First-principles data

Ru(0001) fully covered with fcc-site H, Ta atom (in C10H31N5Ta, which has no bond to the surface; bonded to 5 N) of reacted Ta(NMe2)5 (turned into C10H31N5Ta (with H from the slab, with no bond to the surface)), coverage 0.99 × 10¹⁴ cm⁻²
functional: PBEsol ΔSCF on r2SCAN+rVV10 geometries
remark: not checked against measurements; other products may be lower; the hole is probably overscreened in this small cell; a charge-transfer final state, so the main line may lie higher; less sure for a transition metal in a compound
core-level Ta 4f7/2 binding-energy shift (relative to Ta bonded to 5 N in gaseous Ta(NMe2)5, after adding the adsorbate-free surface's work function): 0.81 eV

C54 titanium disilicide (space group Fddd), V_Ti-Pd_Ti, in the most stable geometry along its diffusion pathway
functional: RPBE
remark: a rival form or path lies close; not checked against measurements
lowest eigenvalue of the elastic dipole tensor (positive for lattice expansion): -8.4 eV
P_2, elastic dipole tensor eigenvalue with P_1 ≤ P_2 ≤ P_3 (positive for expansion): -3.4 eV
largest eigenvalue of the defect force-dipole tensor (positive when the defect expands the lattice): 0.1 eV

gaseous ZnEt(NCO), name: ethyl(isocyanato)zinc
functional: ωB97M-V//ωB97X-D3(BJ)
cation energy change on optimisation from the neutral molecule's geometry: -0.75 eV

V_O in TiN(001)/a-ZrO2/TiN(001) with 5.2 additional O/nm², amorphous ZrO2 region, 5.9 Å away from the last atomic plane of the electrode at interface 2, bonded to 4×Zr, 8.6×10¹³ cm⁻²
functional: LAK
remark: one site in one model
charge state of the defect when the electrode sets the Fermi level: 2 e
Bader electrons gained by the electrode from the defect: 0.71

gas-phase dissociative ionization e⁻ + HfMeF2 → HfMeF + F⁺ + 2 e⁻
functional: r2SCAN-D4//ωB97X-D3(BJ)
remark: not checked against measurements; the spin-orbit correction may lower a closed shell slightly too much
thermodynamic energy threshold E_thr at 0 K: 24.54 eV

In-Zn-O in the amorphous phase (In:Zn at. ratio 1:3), Zn atom (bonded to 4 O; 2.86 Å from the defect) at an O vacancy holding one H (charge -1; as H on metal; the missing O was bonded to 1 In and 3 Zn; nearest metals Zn at 1.9 Å, Zn at 2.0 Å, Zn at 2.1 Å, In at 2.1 Å and Zn at 3.0 Å)
functional: DFT (r2SCAN)
remark: not checked against measurements; a learned potential made the glass; it may ionize in a larger cell; metals trap two of the electrons, and in HSE06 such forms are almost never as stable as charge +1; without the cell's charged background, about 0.2 eV higher per unit of positive charge; with the core hole its sign may differ
initial-state contribution to the Zn 1s binding energy shift from the average over Zn atoms in the defect-free film: 0.43 eV
Zn 1s binding energy shift without final-state effects, relative to the same atom in the absence of the defect: 0.12 eV

amorphous HfO2 with 6.7 OH/nm², full inhibitor layer of diethyl disulfide (bound by Et2S2 → Et2S2*), 0.8 molecules per nm² in a 1.19 nm² surface cell
functional: transition-state theory on r2SCAN+rVV10
remark: this method missed its lab check on layers' densities and losses; one more molecule would fit; one patch of a glass that a learned potential made; this layer may not form
log10 of the rate coefficient for molecular desorption in s⁻¹ at 150 °C: 3.6
log10 of the rate coefficient for molecular desorption in s⁻¹ at 250 °C: 6.3
log10 of the rate coefficient for molecular desorption in s⁻¹ at 350 °C: 8.0
log10 of the rate coefficient for molecular desorption in s⁻¹ at 450 °C: 9.3

low-density a-InGaZnO4 model with ρ = 5.24 g·cm⁻³, O atom (bonded to 2 In and 2 Zn; 3.02 Å from the defect) at an O vacancy holding one H (charge +1; as H on metal; the missing O was bonded to 2 In and 1 Zn; nearest metals In at 2.0 Å, In at 2.1 Å, Zn at 2.2 Å, Zn at 3.1 Å and Ga at 3.2 Å)
functional: DFT (r2SCAN)
remark: not checked against measurements; a learned potential made the glass; without the cell's charged background, about 0.2 eV higher per unit of positive charge; with the core hole its sign may differ
initial-state contribution to the O 1s binding energy shift from the average over O atoms in the defect-free film: -0.09 eV
O 1s binding energy shift without final-state effects, relative to the same atom in the absence of the defect: 0.01 eV

one cadmium atom on an unsupported, defect-free monolayer of 1T-HfSe2
functional: r2SCAN+rVV10
remark: not checked against measurements; may not be converged
through-plane migration barrier across the sheet from the landing site: 3.87 eV

a-La2O3, reaction La-O + HF → La-F + H-O of one molecule with one La-O bond, one 2.39 Å bond screened for low saddle-point and product energies, nearest neighbours 6 O for the attacked La and 3 La for the leaving O, whose remaining bonds lie 105° and 106° from this one
functional: r2SCAN on r2SCAN+rVV10 geometries
remark: the same calculation in r2SCAN+rVV10 missed its lab check on reaction energies; a learned potential made the glass; other bonds change too; the search is unsure in glasses with a metal; the molecule falls apart with no barrier; the attacked bond doesn't fully break
reaction energy ΔE referenced to the isolated molecule and the bare glass, negative if favorable: -3.02 eV

EtSH adsorbed on Ir(111), with a quarter layer of O in fcc hollows (2×2), molecular adsorption, coverage 0.98 nm⁻²
functional: r2SCAN+rVV10
remark: not checked against measurements
energy of adsorption, negative when adsorption is favorable: -1.87 eV

gas-phase dissociative ionization e⁻ + GeEtCl → GeEt + Cl⁺ + 2 e⁻
functional: ωB97M-V//ωB97X-D3(BJ)
remark: not checked against measurements
thermodynamic energy threshold E_thr at 0 K: 17.16 eV

single Cu adatom on graphene under 3% of biaxial tension
functional: rev-vdW-DF2
remark: the same calculation in r2SCAN+rVV10 missed its lab check on metal adatoms
atomic adsorption energy with respect to the isolated atom (negative means binding): -0.508 eV

initially bare Al(100), after adsorbing 9.4 O per nm², removal of one surface atom as AlO(g), 1.27 nm² cell
functional: RPBE//r2SCAN+rVV10
remark: not checked against measurements; a rebuilt layer, which a real surface needn't reach; an upper bound
energy cost of removal at the easiest site found, with any ligands abstracted from the surface: 5.57 eV

(10-10) face of AlN whose topmost Al atoms each carry one NH2 and whose topmost N atoms each carry one H, band of the Al-N stretch of NH2 bonded to Al (mixed with the motion of the slab's own bonds; one mode per cell) at the reacting site after the step N-H* + Hf(NEtMe)4 → N-Hf(NEtMe)3* + HNEtMe, 0.9 nm² surface cell
functional: rev-vdW-DF2
remark: the product may have lower forms
ω_harm: 702 cm⁻¹

splitting of Si(OSiH3)2(CH3)–OSiH3 (a cluster mimicking low-k organosilica) at the Si–O bond by F⁻ in water, explicit solvation by 3 further H2O, 1 mol dm⁻³ etchant, by an associative mechanism
functional: B3LYP-D4/C-PCM
remark: this method missed its lab check
increase in Gibbs energy at 25 °C across the pair of points setting the barrier in ωB97M-V: 96.5 kJ/mol